Relaxed structures from a DFT study of these cases:
- an O vacancy with 2 N in place of 2 O beside it near the interface of amorphous Al2O3 on amorphous SiO2
- an O vacancy near the interface of amorphous Al2O3 on amorphous SiO2

They can include metastable forms and reference structures, such as a clean host or a free molecule. Learned potentials proposed many of the starting structures, and made any amorphous part.

A periodic cell (Al52N2O145Si35, charge +3, net moment 1 μB), relaxed in r2SCAN:
234
Lattice="11 0 0 0 11 0 0 0 24.3453" pbc="T T T"
Al 2.439 8.366 0.025
Al 5.361 1.015 0.136
Al 2.527 2.941 0.123
O 2.895 6.361 0.172
Si 7.128 7.421 0.244
O 1.084 1.967 0.353
Si 8.912 5.159 0.392
O 4.236 8.695 0.359
O 4.085 2.176 0.518
Al 6.017 4.823 0.569
O 2.419 10.273 0.557
Al 0.941 0.218 0.701
Al 10.553 2.823 0.807
O 9.457 1.565 1.143
O 7.674 4.358 1.139
O 6.072 6.549 1.176
Al 9.845 7.786 1.21
O 8.084 8.302 1.272
O 9.595 6.05 1.609
Al 3.861 10.013 1.583
O 5.153 0.202 1.744
O 1.847 7.975 1.664
O 2.659 3.759 1.754
Al 2.399 6.297 1.914
O 5.463 4.12 2.074
Al 4.185 2.975 2.178
O 10.944 3.556 2.373
O 0.662 10.867 2.447
Al 8.522 1.271 2.526
O 10.493 8.568 2.58
Al 7.406 9.112 2.833
Al 1.274 9.187 2.832
O 7.505 10.852 2.762
Al 5.442 6.774 2.908
Al 7.145 4.113 2.981
Al 10.341 5.165 2.971
O 1.192 5.55 2.971
O 5.811 8.461 2.992
O 7.123 2.28 3.115
Al 1.541 3.703 3.19
O 3.696 6.44 3.173
O 3.089 9.861 3.154
Al 5.953 0.878 3.251
O 4.457 2.008 3.629
O 8.786 4.378 3.672
Al 0.372 0.886 3.843
O 9.64 1.333 3.916
O 1.693 2.014 3.879
O 6.387 5.615 3.938
O 8.381 8.542 4.177
O 10.12 6.305 4.298
Al 10.198 8.035 4.297
O 2.799 4.085 4.425
O 0.987 8.537 4.467
Al 3.904 10.26 4.649
O 5.606 10.827 4.695
Al 3.036 5.776 4.767
Al 3.197 2.355 4.971
Al 9.417 2.387 5.322
Al 9.139 5.176 5.322
O 10.862 3.362 5.356
O 0.356 10.901 5.378
O 3.082 0.542 5.578
O 3.552 8.794 5.597
O 4.401 5.762 5.845
Al 6.223 5.938 5.755
Al 7.897 8.187 5.857
Al 1.854 8.331 5.937
O 8.359 3.621 6.034
O 8.03 6.382 6.024
O 1.973 6.592 6.117
O 9.892 8.429 6.143
O 6.123 7.729 6.176
Al 6.432 0.034 6.279
Al 9.864 10.405 6.315
Al 1.679 0.174 6.539
O 7.989 10.022 6.501
O 9.56 1.199 6.623
O 6.565 1.635 6.747
O 3.518 2.976 6.678
O 10.29 5.467 6.714
Al 4.693 8.46 6.874
Al 10.98 3.912 6.991
O 6.087 4.599 7.033
Al 7.111 3.18 7.165
Al 4.312 4.565 7.265
O 1.657 9.537 7.314
O 5.544 9.956 7.288
Al 9.769 6.869 7.613
O 1.273 1.448 7.668
O 1.522 4.23 7.69
Al 1.792 5.954 7.827
Al 10.499 1.3 8.241
Al 2.509 2.814 8.247
O 10.054 10.469 8.165
O 10.097 3.084 8.339
O 8.567 8.103 8.328
Al 8.438 9.841 8.347
O 3.489 5.864 8.353
O 0.407 6.989 8.438
O 3.913 8.697 8.5
O 8.735 5.731 8.791
O 7.363 3.322 8.978
O 4.21 3.598 8.971
Al 2.353 9.364 8.986
Al 5.531 9.549 9.027
Al 8.987 4.064 9.331
Al 7.676 7.017 9.398
O 7.202 10.425 9.364
O 6.145 7.928 9.64
O 4.886 0.038 9.75
Al 5.795 3.672 9.809
O 1.85 2.707 9.938
O 2.36 10.807 9.998
Al 3.646 5.334 10.142
N 10.79 0.897 10.164
O 1.645 5.463 10.182
Al 0.598 6.911 10.223
O 1.835 8.211 10.283
O 5.552 5.293 10.398
Al 6.409 0.632 10.537
Al 1.612 1.216 10.845
O 9.78 4.096 10.894
N 8.142 1.03 11.073
O 5.843 2.407 11.074
O 7.703 6.728 11.121
O 3.931 6.865 11.136
O 10.195 7.413 11.082
Al 5.789 6.96 11.244
Al 3.9 10.744 11.191
Al 1.419 3.966 11.255
Si 9.697 0.715 11.415
Si 2.823 7.946 11.629
O 3.237 4.153 11.656
O 3.546 9.28 11.998
O 5.641 10.904 11.985
O 3.019 0.979 12.095
Si 8.981 7.114 12.097
O 0.823 2.324 12.189
O 7.563 3.97 12.192
Si 9.144 4.304 12.384
Si 6.373 2.985 12.572
O 0.812 4.864 12.651
O 1.802 7.307 12.676
O 5.97 7.774 12.794
O 10.126 0.631 12.935
O 9.242 5.792 12.982
O 8.524 8.336 13.044
O 5.245 3.881 13.293
Si 3.634 4.059 13.256
O 6.824 1.686 13.435
O 9.656 3.207 13.434
Si 6.008 0.263 13.529
Si 10.785 2.087 13.461
Si 1.538 5.954 13.568
Si 3.175 1.146 13.739
Si 7.045 8.441 13.788
O 3.021 2.735 13.982
O 3.013 5.354 14.002
O 6.835 10.042 14.116
O 4.6 0.585 14.242
O 2.05 0.255 14.459
O 0.602 6.419 14.765
O 0.184 1.872 14.983
O 7.091 7.75 15.242
Si 1.059 0.684 15.676
Si 10.94 6.562 16.216
O 0.188 10.455 16.188
O 9.757 5.474 16.442
O 10.32 8.045 16.439
Si 6.866 7.881 16.838
O 1.909 1.315 16.863
O 5.381 7.346 17.19
O 1.115 6.322 17.283
Si 10.662 9.38 17.285
O 7.084 9.456 17.288
O 8.134 1.21 17.614
O 1.76 3.783 17.635
O 7.77 6.763 17.583
Si 8.802 5.54 17.757
O 3.202 8.381 17.91
O 8.152 4.038 17.951
Si 1.921 2.276 18.145
O 9.424 9.996 18.096
Si 7.945 10.612 18.092
Si 1.873 5.278 18.232
O 3.421 5.748 18.252
Si 4.221 7.166 18.27
O 0.711 9.02 18.443
Si 7.984 2.547 18.59
O 3.328 2.055 18.914
O 9.722 6.058 18.997
Si 2.204 9.037 18.992
O 0.761 1.809 19.21
O 6.506 2.303 19.25
O 2.606 10.558 19.264
O 7.269 10.784 19.569
O 1.122 5.243 19.683
O 9.041 2.476 19.85
O 4.737 7.318 19.817
Si 3.33 0.81 19.954
Si 6.318 0.962 20.166
O 4.823 0.401 20.276
Si 10.689 5.752 20.256
O 2.348 8.146 20.342
Si 0.803 1.442 20.797
Si 3.689 7.546 21.039
O 9.768 4.726 21.099
O 10.914 0.165 21.241
O 2.366 1.234 21.218
Si 9.566 3.16 21.228
O -0.001 6.875 21.343
O 0.051 2.611 21.625
O 6.619 1.384 21.675
O 3.395 6.212 21.892
O 4.31 8.643 22.053
O 9.949 9.022 22.069
O 8.545 2.872 22.445
Si 10.1 10.566 22.52
Si 0.033 7.901 22.565
O 8.663 0.251 22.739
Si 7.705 1.542 22.841
O 1.535 8.353 22.918
O 2.498 4.09 23.225
Si 3.45 5.378 23.269
Si 5.082 9.16 23.339
O 5.151 10.733 23.376
O 6.501 8.383 23.497
O 4.973 4.913 23.591
O 8.007 6.237 23.876
O 10.86 10.554 23.92
O 10.432 7.44 23.994
O 6.891 1.758 24.214
O 10.025 4.186 24.188

A periodic cell (Al52N2O145Si35, charge +3, net moment 1 μB), relaxed in r2SCAN:
234
Lattice="11 0 0 0 11 0 0 0 24.3453" pbc="T T T"
Al 2.462 8.275 0.043
Al 5.354 0.961 0.149
Al 2.542 2.916 0.161
O 2.915 6.302 0.186
Si 7.157 7.329 0.253
O 1.124 1.915 0.381
Si 8.94 5.057 0.414
O 4.264 8.612 0.389
O 4.079 2.12 0.561
Al 6.05 4.731 0.584
O 2.446 10.191 0.555
Al 0.985 0.157 0.665
Al 10.583 2.739 0.834
O 9.503 1.484 1.216
O 7.705 4.274 1.187
O 6.098 6.462 1.188
Al 9.871 7.681 1.258
O 8.112 8.203 1.288
O 9.634 5.934 1.636
Al 3.876 9.937 1.597
O 1.897 7.907 1.704
O 5.154 0.144 1.763
O 2.686 3.762 1.789
Al 2.433 6.215 1.94
O 5.493 4.033 2.093
Al 4.186 2.925 2.213
O 0 3.466 2.398
O 0.686 10.815 2.412
Al 8.523 1.171 2.543
O 10.543 8.493 2.601
Al 7.422 9.037 2.813
O 7.497 10.777 2.764
Al 5.474 6.698 2.913
Al 1.29 9.13 2.851
Al 7.156 4.03 3.004
Al 10.392 5.061 3.015
O 1.222 5.51 3.033
O 5.836 8.386 3.001
O 7.149 2.196 3.16
O 3.732 6.375 3.195
O 3.098 9.829 3.176
Al 5.952 0.817 3.259
Al 1.573 3.686 3.26
O 4.479 1.958 3.662
O 8.845 4.135 3.737
Al 0.436 0.895 3.751
O 1.754 1.995 3.89
O 6.435 5.542 3.939
O 9.623 1.204 4.018
O 8.438 8.527 4.136
O 10.05 6.265 4.235
Al 10.229 7.985 4.343
O 2.857 4.047 4.477
O 0.996 8.535 4.525
Al 3.897 10.271 4.665
O 5.609 10.805 4.728
Al 3.068 5.746 4.801
Al 3.251 2.332 5.032
Al 9.393 2.728 5.029
O 10.924 3.601 5.188
O 0.412 10.966 5.282
Al 9.171 5.252 5.381
O 3.094 0.53 5.63
O 3.609 8.815 5.643
Al 6.24 5.915 5.771
Al 7.957 8.128 5.78
Al 9.76 0.058 5.923
O 4.44 5.742 5.866
O 7.979 6.353 6.008
Al 1.91 8.322 5.971
O 8.374 3.764 6.072
O 2.024 6.587 6.144
O 6.166 7.764 6.144
O 9.811 8.157 6.18
Al 6.494 0.086 6.259
O 8.126 10.181 6.285
O 9.656 1.677 6.52
Al 1.642 0.156 6.553
O 6.63 1.685 6.727
O 3.612 2.967 6.745
O 10.328 5.501 6.746
Al 0.015 3.933 6.927
Al 4.797 8.536 6.887
O 6.12 4.619 7.106
Al 7.18 3.22 7.196
Al 4.361 4.577 7.317
O 1.728 9.53 7.334
O 5.773 9.966 7.364
O 1.339 1.524 7.608
O 1.576 4.239 7.639
Al 9.864 6.935 7.61
O 10.255 10.674 7.666
Al 1.833 5.954 7.869
Al 8.806 9.853 7.998
Al 10.589 1.43 8.182
Al 2.534 2.83 8.256
O 10.208 3.217 8.404
O 3.537 5.884 8.39
O 8.738 8.205 8.424
O 0.479 7.025 8.466
O 4.028 8.789 8.525
O 8.8 5.829 8.834
O 7.436 3.366 9.015
Al 2.426 9.398 8.99
O 4.291 3.645 9.07
Al 5.619 9.583 9.074
O 7.649 10.584 9.145
Al 9.046 4.159 9.357
Al 7.841 7.154 9.498
O 6.293 8.067 9.727
O 5.105 0.042 9.892
Al 5.901 3.779 9.855
N 10.788 0.808 9.98
O 1.885 2.715 9.951
O 2.477 10.866 9.973
Al 3.7 5.351 10.179
O 1.673 5.473 10.177
N 7.925 0.277 10.344
Al 0.642 6.952 10.255
O 1.897 8.249 10.278
O 5.626 5.375 10.459
Al 1.487 1.205 10.795
Si 9.475 0.676 10.891
Al 6.284 0.882 10.89
O 9.577 4.123 11.013
O 10.228 7.51 11.097
O 7.761 6.791 11.204
O 3.977 6.905 11.158
Al 3.866 10.794 11.24
O 6.041 2.608 11.253
Al 1.462 3.956 11.257
Al 5.849 7.03 11.286
Si 2.855 7.974 11.641
O 3.256 4.184 11.707
O 3.57 9.308 12.023
O 2.954 1.004 12.137
O 5.503 0.095 12.211
O 0.701 2.243 12.158
Si 9.035 7.247 12.16
O 9.376 1.058 12.419
O 7.544 4.189 12.637
Si 9.151 4.447 12.554
O 0.801 4.895 12.595
O 1.785 7.328 12.639
O 5.983 7.899 12.801
Si 6.381 3.152 12.855
O 9.341 5.959 13.066
O 8.526 8.485 13.07
Si 10.483 2.015 13.244
Si 3.543 4.097 13.334
O 5.145 3.943 13.479
O 6.763 1.788 13.641
O 9.775 3.397 13.594
Si 1.472 5.991 13.553
Si 5.909 0.387 13.762
Si 3.067 1.187 13.787
Si 7.041 8.546 13.825
O 2.868 2.779 14.003
O 2.925 5.403 14.05
O 6.757 10.125 14.229
O 4.49 0.723 14.429
O 1.994 0.223 14.471
O 10.704 1.248 14.619
O 0.516 6.473 14.728
O 7.091 7.775 15.234
Si 0.822 0.535 15.547
Si 10.884 6.526 16.206
O 0.283 10.22 16.25
O 9.744 5.396 16.442
O 10.181 7.956 16.509
O 1.394 1.535 16.639
Si 6.851 7.864 16.834
O 1.107 6.33 17.224
O 5.349 7.37 17.174
O 7.096 9.426 17.296
Si 10.618 9.257 17.365
O 7.722 6.702 17.547
O 8.104 1.183 17.612
O 1.704 3.829 17.622
Si 8.768 5.495 17.744
O 8.108 4.004 17.936
O 3.164 8.376 17.95
Si 1.719 2.284 18.009
O 9.422 9.999 18.134
Si 7.931 10.592 18.107
Si 1.846 5.31 18.215
O 3.4 5.754 18.242
Si 4.204 7.17 18.268
O 0.62 8.817 18.541
O 3.175 1.885 18.602
Si 7.934 2.519 18.585
O 9.672 6.032 18.99
Si 2.129 8.952 19.043
O 0.632 1.852 19.155
O 6.454 2.286 19.234
O 2.426 10.5 19.284
O 7.214 10.764 19.562
O 1.096 5.297 19.665
Si 3.227 0.79 19.795
O 8.983 2.459 19.847
O 4.745 7.291 19.812
O 4.728 0.413 20.134
Si 6.241 0.94 20.134
Si 10.652 5.755 20.249
O 2.354 8.082 20.393
Si 0.746 1.458 20.732
O 2.337 1.339 21.067
O 9.752 4.707 21.089
Si 3.713 7.49 21.052
O 10.932 0.129 21.177
Si 9.5 3.147 21.224
O 10.945 6.865 21.356
O 10.97 2.565 21.625
O 6.526 1.299 21.664
O 3.441 6.148 21.902
O 4.331 8.575 22.081
O 9.942 9.011 22.097
O 8.435 2.89 22.411
Si 10.107 10.574 22.471
Si 0.011 7.876 22.594
O 8.678 0.285 22.675
Si 7.647 1.522 22.789
O 1.522 8.288 22.958
O 2.511 4.041 23.242
Si 3.477 5.318 23.281
Si 5.107 9.082 23.368
O 5.166 10.654 23.417
O 6.527 8.3 23.517
O 4.99 4.835 23.619
O 8.025 6.128 23.898
O 10.887 10.591 23.859
O 10.414 7.395 24.019
O 6.872 1.717 24.196
O 10.039 4.079 24.2

A periodic cell (Al52N2O145Si35, charge +1, net moment 1 μB), relaxed in r2SCAN:
234
Lattice="11 0 0 0 11 0 0 0 24.3453" pbc="T T T"
Al 2.438 8.29 0.05
Al 5.362 0.952 0.147
Al 2.539 2.897 0.179
O 2.914 6.295 0.204
Si 7.146 7.338 0.279
O 1.112 1.907 0.378
Si 8.934 5.069 0.414
O 4.245 8.615 0.403
O 4.085 2.108 0.564
Al 6.05 4.737 0.602
O 2.438 10.205 0.572
Al 0.963 0.153 0.684
Al 10.569 2.74 0.821
O 9.472 1.495 1.179
O 7.702 4.275 1.189
O 6.084 6.465 1.207
Al 9.866 7.69 1.266
O 8.099 8.205 1.317
O 9.616 5.939 1.643
Al 3.867 9.944 1.611
O 1.891 7.915 1.713
O 5.162 0.136 1.763
O 2.685 3.725 1.804
Al 2.426 6.227 1.956
O 5.491 4.028 2.103
Al 4.193 2.909 2.22
O 10.997 3.462 2.383
O 0.682 10.809 2.434
Al 8.528 1.173 2.532
O 10.534 8.491 2.62
O 7.507 10.768 2.776
Al 5.47 6.694 2.94
Al 7.426 9.028 2.866
Al 1.288 9.129 2.87
Al 7.163 4.024 3.015
Al 10.383 5.049 3.003
O 1.217 5.494 3.018
O 5.833 8.382 3.025
O 7.142 2.189 3.144
O 3.725 6.369 3.211
O 3.106 9.823 3.193
Al 5.958 0.805 3.268
Al 1.562 3.665 3.266
O 4.48 1.946 3.668
O 8.847 4.131 3.736
Al 0.419 0.878 3.787
O 1.751 1.971 3.895
O 6.438 5.535 3.945
O 9.641 1.237 3.963
O 10.064 6.242 4.232
O 8.429 8.507 4.19
Al 10.234 7.962 4.357
O 2.842 4.034 4.484
O 1.02 8.51 4.526
Al 3.909 10.239 4.693
O 5.616 10.795 4.733
Al 3.069 5.729 4.825
Al 3.244 2.313 5.037
Al 9.402 2.66 5.068
O 10.934 3.534 5.201
O 0.387 10.934 5.314
Al 9.177 5.216 5.37
O 3.086 0.508 5.629
O 3.617 8.785 5.667
Al 6.256 5.907 5.788
O 4.453 5.707 5.863
Al 7.987 8.126 5.876
O 8.003 6.333 6.006
Al 1.908 8.305 5.994
Al 9.768 10.943 6.047
O 8.385 3.729 6.068
O 2.031 6.568 6.16
O 6.17 7.731 6.197
O 9.884 8.137 6.163
Al 6.5 0.066 6.277
O 8.113 10.127 6.334
O 9.625 1.592 6.533
Al 1.641 0.147 6.568
O 6.639 1.668 6.736
O 3.615 2.939 6.743
O 10.347 5.461 6.724
Al 0.031 3.892 6.934
Al 4.795 8.514 6.938
O 6.136 4.594 7.092
Al 7.205 3.198 7.217
Al 4.378 4.548 7.324
O 1.728 9.525 7.345
O 5.734 9.968 7.357
O 1.314 1.515 7.605
O 1.593 4.221 7.633
Al 9.872 6.89 7.585
O 10.206 10.603 7.761
Al 1.845 5.93 7.899
Al 8.737 9.818 8.12
O 8.603 8.111 8.237
Al 10.567 1.386 8.294
Al 2.531 2.801 8.256
O 10.204 3.197 8.386
O 3.559 5.872 8.384
O 0.478 7.011 8.455
O 4.032 8.794 8.557
O 8.844 5.807 8.84
O 7.451 3.411 9.019
Al 2.44 9.416 9.01
O 4.321 3.638 9.056
Al 5.688 9.604 9.098
O 7.545 10.281 9.297
Al 9.081 4.136 9.38
Al 7.807 7.105 9.449
O 6.243 7.979 9.673
O 5.109 0.087 9.852
O 1.921 2.716 9.946
Al 5.919 3.783 9.858
N 10.805 0.816 10.028
O 2.509 10.891 9.96
N 7.951 0.507 10.069
O 1.691 5.467 10.145
Al 3.707 5.34 10.179
Al 0.651 6.941 10.241
O 1.898 8.247 10.285
O 5.631 5.369 10.467
Al 6.358 0.922 10.794
Al 1.447 1.2 10.767
Si 9.502 0.266 10.899
O 9.671 4.194 11.012
O 10.256 7.481 11.099
O 6.047 2.627 11.249
O 7.777 6.812 11.176
O 3.975 6.891 11.159
Al 3.904 10.844 11.203
Al 1.454 3.935 11.266
Al 5.849 7.03 11.26
Si 2.885 7.997 11.63
O 3.265 4.186 11.7
O 3.646 9.323 11.948
O 5.587 0.133 12.147
O 0.738 2.296 12.145
Si 9.047 7.248 12.143
O 2.96 0.986 12.157
O 9.292 1.188 12.248
O 7.6 4.181 12.594
Si 9.207 4.457 12.551
O 0.841 4.967 12.571
O 1.855 7.397 12.698
Si 6.419 3.168 12.829
O 5.992 7.9 12.777
Si 10.426 1.992 13.107
O 9.346 5.972 13.076
O 8.538 8.464 13.082
Si 3.591 4.114 13.316
O 5.198 4.004 13.441
O 9.833 3.405 13.589
Si 1.522 6.029 13.55
Si 5.957 0.403 13.706
O 6.768 1.829 13.667
Si 3.106 1.195 13.79
Si 7.047 8.551 13.8
O 2.956 2.792 14.011
O 2.966 5.414 14.044
O 6.791 10.136 14.191
O 4.53 0.681 14.386
O 10.652 1.103 14.427
O 2.046 0.296 14.574
O 0.566 6.481 14.743
O 7.047 7.791 15.222
Si 0.745 0.585 15.488
Si 10.912 6.55 16.206
O 0.31 10.268 16.271
O 9.76 5.432 16.441
O 10.216 7.989 16.489
O 1.082 1.722 16.554
Si 6.835 7.887 16.821
O 1.117 6.346 17.248
O 5.337 7.402 17.197
O 7.09 9.454 17.27
Si 10.628 9.29 17.358
O 7.715 6.727 17.522
O 8.111 1.217 17.595
O 1.756 3.848 17.68
Si 8.786 5.547 17.745
Si 1.612 2.284 17.951
O 8.148 4.043 17.952
O 3.168 8.432 17.992
O 9.413 10.02 18.112
Si 7.925 10.623 18.078
Si 1.836 5.332 18.261
O 3.386 5.802 18.301
Si 4.198 7.213 18.299
O 3.065 1.715 18.403
O 0.61 8.843 18.549
Si 7.954 2.551 18.58
O 9.687 6.133 18.968
O 0.578 1.855 19.138
Si 2.105 8.938 19.097
O 6.462 2.336 19.209
O 2.4 10.45 19.484
O 7.186 10.796 19.521
Si 3.189 0.813 19.746
O 1.046 5.295 19.687
O 4.755 7.322 19.841
O 8.973 2.442 19.855
O 4.709 0.508 20.067
Si 6.234 0.988 20.102
Si 10.601 5.784 20.263
O 2.322 7.988 20.393
Si 0.739 1.535 20.736
O 2.358 1.509 20.981
O 9.623 4.752 21.03
Si 3.698 7.469 21.071
O 0.031 0.18 21.242
Si 9.478 3.187 21.214
O 10.93 6.838 21.408
O 6.528 1.295 21.64
O 10.973 2.672 21.589
O 3.458 6.121 21.919
O 4.298 8.565 22.102
O 9.961 9.034 22.074
O 8.421 2.908 22.407
Si 10.141 10.579 22.468
O 8.707 0.308 22.639
Si 10.988 7.894 22.611
Si 7.658 1.523 22.763
O 1.514 8.296 22.963
O 2.511 4.03 23.267
Si 3.474 5.307 23.307
Si 5.084 9.079 23.381
O 5.142 10.651 23.412
O 6.507 8.303 23.539
O 4.989 4.826 23.638
O 8.002 6.137 23.91
O 10.862 10.572 23.896
O 10.409 7.398 24.041
O 6.874 1.698 24.171
O 10.034 4.094 24.198

A periodic cell (Al52N2O145Si35, charge -2), relaxed in r2SCAN:
234
Lattice="11 0 0 0 11 0 0 0 24.3453" pbc="T T T"
Al 5.182 1.081 0.116
Al 2.251 8.392 0.109
O 0.926 1.993 0.342
Al 2.341 3.015 0.266
O 2.731 6.4 0.289
Si 7.031 7.545 0.372
O 4.054 8.748 0.353
Si 8.744 5.219 0.462
O 3.95 2.284 0.572
Al 5.797 4.959 0.627
O 2.229 10.31 0.553
Al 0.74 0.248 0.699
Al 10.386 2.879 0.792
O 9.304 1.586 1.071
O 7.433 4.424 1.077
O 5.926 6.656 1.23
Al 9.747 7.74 1.386
O 8.012 8.345 1.419
Al 3.659 10.063 1.592
O 4.974 0.223 1.687
O 9.425 6.018 1.728
O 1.773 8.043 1.789
O 2.478 3.828 1.869
O 5.257 4.251 2.132
Al 2.276 6.344 2.07
Al 4.002 3.08 2.272
O 10.885 3.62 2.278
Al 8.342 1.314 2.445
O 0.496 10.892 2.452
O 10.39 8.578 2.725
O 7.354 10.885 2.722
O 6.886 2.3 2.964
Al 6.957 4.147 2.952
Al 5.355 6.85 3.028
O 5.698 8.54 3.005
Al 1.113 9.213 2.968
Al 7.316 9.161 3.011
Al 10.214 5.125 3.145
O 1.039 5.65 3.072
Al 5.778 0.891 3.184
O 2.909 9.964 3.167
O 3.614 6.46 3.298
Al 1.298 3.797 3.416
O 8.651 4.111 3.418
O 4.283 2.025 3.631
Al 0.21 0.936 3.832
O 9.487 1.461 3.822
O 1.514 2.066 3.977
O 6.372 5.681 3.967
O 9.773 6.389 4.303
O 8.272 8.585 4.335
O 2.746 4.075 4.5
Al 10.031 8.117 4.503
O 0.853 8.577 4.632
O 5.402 10.946 4.64
Al 9.335 3.045 4.699
Al 3.723 10.352 4.661
O 10.856 4.014 4.782
Al 3.035 5.74 4.94
Al 3.083 2.347 5.031
O 0.084 10.997 5.353
O 3.396 8.852 5.543
O 2.842 0.559 5.591
Al 9.085 5.648 5.706
Al 6.183 6.083 5.841
O 7.995 10.584 5.839
O 8.384 4.035 5.893
O 5.964 7.917 5.945
O 4.42 5.667 5.955
Al 9.487 0.468 6.112
Al 1.775 8.245 6.073
Al 6.398 0.268 6.151
O 9.915 2.186 6.196
O 2.007 6.526 6.216
Al 7.835 8.507 6.155
O 7.837 6.635 6.332
O 9.779 8.21 6.36
Al 1.421 0.077 6.544
O 6.711 1.886 6.563
Al 4.661 8.718 6.711
O 3.622 2.887 6.783
Al 10.789 3.745 6.793
O 10.337 5.5 6.914
Al 7.313 3.37 7.126
O 6.2 4.695 7.065
O 5.407 10.251 7.156
O 1.441 4.071 7.361
Al 4.496 4.417 7.407
O 1.683 9.517 7.39
O 1.219 1.4 7.634
O 9.816 0.118 7.796
Al 10.064 7.098 7.797
O 7.539 9.124 7.932
Al 1.758 5.693 8.02
Al 2.34 2.709 8.057
O 0.741 7.138 8.409
O 4.149 8.585 8.407
O 10.3 3.156 8.531
O 3.475 5.479 8.525
Al 10.71 1.387 8.728
Al 5.911 9.361 8.788
Al 8.924 9.958 8.784
O 7.738 3.473 8.883
O 8.969 5.992 8.926
Al 2.595 9.303 8.981
O 4.853 3.601 9.126
O 9.578 8.348 9.093
Al 9.26 4.296 9.405
Al 8.151 7.41 9.624
O 2.115 2.65 9.804
O 6.425 7.914 9.812
O 2.912 10.813 9.816
O 5.621 10.798 9.785
O 1.244 5.296 9.92
Al 6.377 3.634 9.959
N 0.169 0.475 10.193
Al 4.217 5.07 10.173
Al 0.683 6.981 10.23
O 2.106 8.123 10.322
N 8.474 10.808 10.303
Al 1.791 1.087 10.726
O 6.022 5.188 10.698
Al 6.94 0.525 10.764
Al 4.296 10.703 11.039
Al 1.537 3.937 11.116
O 9.572 4.287 11.1
O 4.208 6.694 11.08
O 6.63 2.365 11.224
Al 6.119 6.923 11.326
O 8.06 6.929 11.315
Si 9.965 10.88 11.334
O 10.613 7.416 11.497
O 3.378 4.109 11.556
Si 3.179 7.857 11.586
O 4.003 9.177 11.779
O 3.222 0.821 12.02
O 0.994 2.363 12.023
O 5.868 0.032 12.116
O 9.513 1.367 12.163
Si 9.284 7.263 12.367
O 1.103 5.024 12.475
Si 9.289 4.464 12.679
Si 6.687 2.901 12.834
O 2.314 7.367 12.85
O 6.13 7.677 12.915
Si 10.678 2.077 13.003
O 7.738 4.066 12.958
O 5.294 3.598 13.236
Si 3.718 3.896 13.171
O 9.436 5.942 13.287
O 8.674 8.373 13.386
Si 1.823 5.96 13.527
O 10.174 3.489 13.586
Si 6.111 0.241 13.7
Si 3.255 1.013 13.654
O 6.976 1.62 13.786
O 3.024 2.602 13.879
Si 7.137 8.381 13.939
O 3.214 5.191 13.996
O 4.654 0.542 14.315
O 6.808 9.951 14.319
O 2.183 0.079 14.404
O 10.94 1.266 14.385
O 0.882 6.319 14.794
Si 0.947 0.514 15.349
O 7.049 7.63 15.375
O 0.266 10.282 16.11
Si 0.08 6.441 16.173
O 9.879 5.374 16.439
O 10.402 7.901 16.387
O 1.539 1.482 16.497
Si 6.873 7.718 16.958
Si 10.689 9.262 17.203
O 1.152 6.228 17.362
O 5.447 7.065 17.382
O 7.022 9.303 17.421
O 8.161 1.093 17.566
O 7.888 6.663 17.644
O 1.421 3.687 17.783
Si 8.93 5.443 17.758
O 8.257 3.939 17.885
O 3.15 8.009 17.875
Si 1.644 2.112 17.95
O 9.415 9.866 17.984
Si 7.945 10.506 18.08
Si 1.806 5.143 18.338
O 3.411 5.434 18.318
Si 4.197 6.867 18.348
O 0.712 8.946 18.407
Si 8.025 2.454 18.516
O 3.108 1.908 18.634
O 2.842 10.359 18.821
Si 2.234 8.881 18.864
O 0.584 1.392 18.976
O 9.806 5.922 19.044
O 6.513 2.277 19.111
O 7.267 10.768 19.55
Si 3.269 0.657 19.652
O 9.026 2.357 19.806
O 1.163 5.242 19.833
O 4.612 7.107 19.911
O 4.777 0.484 20.1
Si 6.297 0.978 20.079
O 2.329 8.23 20.346
Si 10.678 5.642 20.386
Si 0.661 1.153 20.599
O 2.234 0.843 20.907
O 10.652 0.029 21.149
O 9.733 4.565 21.133
Si 3.586 7.534 21.103
Si 9.627 2.983 21.188
O 0.17 2.495 21.348
O 10.921 6.718 21.538
O 6.581 1.422 21.577
O 3.164 6.264 21.99
O 4.342 8.603 22.043
O 9.82 8.864 22.153
O 8.726 2.547 22.447
Si 9.91 10.431 22.487
Si 10.94 7.829 22.709
O 8.405 10.987 22.713
Si 7.631 1.403 22.8
O 1.449 8.355 22.939
O 2.319 4.137 23.328
O 4.907 10.807 23.332
Si 3.249 5.437 23.372
Si 4.945 9.227 23.381
O 4.795 5.008 23.618
O 6.402 8.557 23.662
O 10.726 10.614 23.838
O 7.924 6.394 23.963
O 6.755 1.706 24.118
O 9.8 4.237 24.177
O 10.468 7.445 24.209
